Computed values

Compound; System; Functional; Remark; Result
clean NiSi(010) (Pnma setting, b the shortest axis); "C atom (bonded to 3 H and C; one of 2 alike) of intact adsorbed iPrOH, adsorbate coverage of 0.89 per nm²"; r2SCAN ΔSCF on r2SCAN+rVV10 geometries; "not checked against measurements; the thin slab distorts; the surface is metastable, as it has a lower form; the hole is probably overscreened in this small cell"; "core-level C 1s binding-energy shift (relative to C bonded to 3 H and C in gaseous iPrOH, after adding the adsorbate-free surface's work function) -0.32 eV; final-state (screening) part of the C 1s shift (relative to C bonded to 3 H and C in gaseous iPrOH, after adding the adsorbate-free surface's work function) -1.83 eV"
β-Si3N4(0001) with 6.0 NH2 and 6.0 NH per nm²; "C atom (in C4H10Ga; bonded to 3 H and C; one of 2 alike) of the adsorbed product of the step N-H* + GaEt3 → N-GaEt2* + C2H6, coverage 0.67 per nm²"; HSE06 ΔSCF on r2SCAN+rVV10 geometries; "not checked against measurements; the product may have lower forms"; C 1s XPS chemical shift vs. C bonded to 3 H and one C in gaseous TEGa -1.69 eV
Ru(0001), with a quarter layer of O in hcp hollows (2×2); C atom (bonded to O and 2 C) of intact adsorbed hexafluoroacetylacetone (enol), coverage 0.99 per nm²; r2SCAN ΔSCF on r2SCAN+rVV10 geometries; not checked against measurements; "core-level C 1s binding-energy shift (relative to C bonded to O and 2 C in gaseous Hhfac, 1.31, 1.36 and 1.52 Å from its heavy neighbours, after adding the adsorbate-free surface's work function) -3.35 eV; initial-state part of the C 1s shift (relative to C bonded to O and 2 C in gaseous Hhfac, 1.31, 1.36 and 1.52 Å from its heavy neighbours, after adding the adsorbate-free surface's work function) -0.30 eV; final-state (screening) part of the C 1s shift (relative to C bonded to O and 2 C in gaseous Hhfac, 1.31, 1.36 and 1.52 Å from its heavy neighbours, after adding the adsorbate-free surface's work function) -3.05 eV"
bare GaAs(110); "C atom (in C2H6N; bonded to 3 H and N; one of 2 alike) of the adsorbed product of the step SiMe3(NMe2) → SiMe3* + NMe2*, coverage 0.74 per nm²"; PBEsol ΔSCF on r2SCAN+rVV10 geometries; "not checked against measurements; the product may have lower forms"; ΔEB(C 1s) relative to C bound to one N and 3 H in gaseous (CH3)3SiN(CH3)2 -1.42 eV
α-cristobalite SiO₂(101) with 4.9 Q³ silanols/nm²; "C atom (in C2H6GaO3; bonded to 2 H, O and Ga) of the adsorbed product of the step O-GaMe2* + O3 → O-GaMe(CH2-OOOH)* (earlier: GaMe3 binds at O-H and loses Me as CH4), adsorbate coverage of 0.61 per nm²"; PBEsol ΔSCF on r2SCAN+rVV10 geometries; "not checked against measurements; the product may have lower forms"; ΔEB(C 1s) relative to gas-phase TMGa (C bound to 3 H and Ga) 1.12 eV
OH-terminated m-HfO₂(1̄11) (terminal OH: 2.3 nm⁻², bridging OH: 2.3 nm⁻²); "C atom (in CO2; bonded to 2 O, and to O of the surface) of reacted CO2 (turned into CHO3 (with OH from the slab, on Hf)), adsorbate coverage of 0.76 per nm²"; r2SCAN ΔSCF on r2SCAN+rVV10 geometries; "not checked against measurements; other products may be lower; less sure, as electrons probably drifted into a level that the hole pulls down"; "C 1s binding energy shift relative to C bonded to 2 O in gas-phase CO₂ -2.28 eV; screening contribution to the C 1s binding energy shift with respect to C bound to 2 O atoms in gaseous CO₂ -2.68 eV"
SiO2 on the polar faces of 4H-SiC (model 4); "C atom (bonded to 1 N at 1.57 Å and 3 Si at 1.93 to 1.96 Å; bonded to the added N; 1.3 Å into the 4H-SiC from the interface at the Si face (0001) of 4H-SiC) at a C dangling bond (backed by three C, a C on a Si site of the top layer) with N in place of the C (charge 0; 0.9 Å into the 4H-SiC from the interface at the Si face (0001) of 4H-SiC) in a stack"; HSE06 ΔSCF; "atoms' shifts narrowly missed their lab check; one small model of the interface"; C 1s CLS vs. the mean BE inside defect-free 4H-SiC 1.38 eV
pristine molybdenum (110) substrate; C atom (bonded to 3 H and In, and to Mo of the surface) of intact adsorbed InMe3, adsorbate coverage of 0.89 per nm²; RPBE ΔSCF on r2SCAN+rVV10 geometries; "not checked against measurements; partly dissociated, with a bond stretched by over 18%; at best metastable, as a reacted form is lower"; shift in carbon 1s binding energy from that of carbon bonded to 3 H and In in trimethylindium vapour, on adding the work function of the surface without the adsorbate -1.68 eV
bare Co(0001); "C atom (bonded to 3 H and C; one of 2 alike) of intact adsorbed acetylacetone (enol), coverage 1.19 per nm²"; RPBE ΔSCF on r2SCAN+rVV10 geometries; not checked against measurements; core-level C 1s binding-energy shift (relative to C bonded to 3 H and C in gaseous Hacac, 1.49 Å from its heavy neighbour, after adding the adsorbate-free surface's work function) -1.76 eV
Si(100)-(2×1) with two H atoms per dimer, one at each end; "C atom (in C4H10AlO; bonded to 3 H and Al) of the adsorbed product of the step Si-H* + AlMe2(OiPr) → Si-AlMe(OiPr)* + CH4, adsorbate coverage of 0.85 per nm²"; r2SCAN ΔSCF on r2SCAN+rVV10 geometries; "not checked against measurements; the product may have lower forms"; "C 1s photoelectron binding-energy shift ΔEb, taking C bonded to 3 H and Al in gaseous Me2Al(O-i-Pr) as zero -1.17 eV; initial-state part of the C 1s shift (relative to C bonded to 3 H and Al in gaseous AlMe2(OiPr)) 0.43 eV; final-state (screening) part of the C 1s shift (relative to C bonded to 3 H and Al in gaseous AlMe2(OiPr)) -1.60 eV"
clean RuAl(110) slab; "C atom (in CO; bonded to O, and to Ru of the surface; one of 2 alike) of reacted dicobalt hexacarbonyl tert-butylacetylene (split into C10H9Co2O4 (on Al and Ru), 2 × CO (on Ru) and H (on Ru)), adsorbate coverage of 1.00 per nm²"; PBEsol ΔSCF on r2SCAN+rVV10 geometries; "not checked against measurements; other products may be lower"; core-level C 1s binding-energy shift (relative to C bonded to O and Co in gaseous CCTBA, after adding the adsorbate-free surface's work function) -2.58 eV
hydroxylated α-Al₂O₃(0001) (15.3 bridging OH/nm²); "C atom (in C4H10Ga; bonded to 2 H, C and Ga; one of 2 alike) of the adsorbed product of the step O-H* + GaEt3 → O-GaEt2* + C2H6, adsorbate coverage of 0.73 per nm²"; PBEsol ΔSCF on r2SCAN+rVV10 geometries; "not checked against measurements; the product may have lower forms"; core-level C 1s binding-energy shift (relative to C bonded to 2 H, C and Ga in gaseous GaEt3) -1.84 eV
CoSi₂(111) without adsorbates, its outer trilayer consisting of one Co plane between two Si planes; "C atom (in C6H16NSi; bonded to H, N and 2 C; one of 2 alike) of reacted SiH3(NiPr2) (split into C6H16NSi (on Co and Si) and H (on Co and Si)), adsorbate coverage of 0.91 per nm²"; r2SCAN ΔSCF on r2SCAN+rVV10 geometries; "not checked against measurements; other products may be lower"; "core-level C 1s binding-energy shift (relative to C bonded to H, N and 2 C in gaseous SiH3(NiPr2), after adding the adsorbate-free surface's work function) -0.72 eV; initial-state part of the C 1s shift (relative to C bonded to H, N and 2 C in gaseous SiH3(NiPr2), after adding the adsorbate-free surface's work function) 1.33 eV; final-state (screening) part of the C 1s shift (relative to C bonded to H, N and 2 C in gaseous SiH3(NiPr2), after adding the adsorbate-free surface's work function) -2.05 eV"
bare a-InGaZnO₄; "C atom (in C2H5; bonded to 2 H and C, and to In of the surface) of reacted ZnEt2 (split into C2H5Zn (on O) and C2H5 (on In)), adsorbate coverage of 0.86 per nm²"; PBEsol ΔSCF on r2SCAN+rVV10 geometries; "not checked against measurements; one small patch, and a learned potential made the glass; other products may be lower"; core-level C 1s binding-energy shift (relative to C bonded to 2 H, C and Zn in gaseous ZnEt2) 0.29 eV
hydroxylated monoclinic ZrO₂ (1̄11) facet with 4.5 μ-OH groups per nm²; "C atom (in C9H24HfN3; bonded to 3 H and N; one of 3 alike) of the adsorbed product of the step O-H* + Hf(NEtMe)4 → O-Hf(NEtMe)3* + HNEtMe, adsorbate coverage of 0.75 per nm²"; PBEsol ΔSCF on r2SCAN+rVV10 geometries; "not checked against measurements; the product may have lower forms"; XPS chemical shift of C 1s referenced to C bonded to 3 H and one N in TEMAHf vapor -0.45 eV
bare (100)-oriented germanium surface with asymmetric dimers in a primitive (2×2) pattern; "C atom (bonded to 3 H and Si; one of 3 alike) of intact adsorbed SiMe3(NMe2), adsorbate coverage of 0.78 per nm²"; HSE06 ΔSCF on r2SCAN+rVV10 geometries; not checked against measurements; ΔEB(C 1s) relative to C bound to one Si and 3 H in gaseous (CH3)3SiN(CH3)2 -0.17 eV
clean TiN(100) slab; "C atom (in C5H9O2; bonded to 4 C) of reacted tBuCOOH (split into C5H9O2 (on Ti) and H (on Ti)), adsorbate coverage of 0.86 per nm²"; PBEsol ΔSCF on r2SCAN+rVV10 geometries; "not checked against measurements; other products may be lower; the hole is probably overscreened in this small cell; a charge-transfer final state, so the main line may lie higher"; core-level C 1s binding-energy shift (relative to C bonded to 4 C in gaseous tBuCOOH, after adding the adsorbate-free surface's work function) -2.32 eV
pristine copper (111) substrate; "C atom (bonded to 3 H and N; one of 2 alike) of intact adsorbed Me2NNH2, adsorbate coverage of 1.14 per nm²"; RPBE ΔSCF on r2SCAN+rVV10 geometries; "not checked against measurements; the hole is probably overscreened in this small cell"; core-level C 1s binding-energy shift (relative to C bonded to 3 H and N in gaseous Me2NNH2, after adding the adsorbate-free surface's work function) -0.46 eV